* gaseous [Ba(NMe2)2]2: PBE0-D3(BJ) d_min(Ba-N), central atom to ligand 2.439 Å, longest center-to-ligand Ba-N distance 3.010 Å, IAO net atomic charge on the central barium atom 1.88 e, QTAIM charge on the central Ba 1.53 e, M–M distance, where M is the central atom 3.646 Å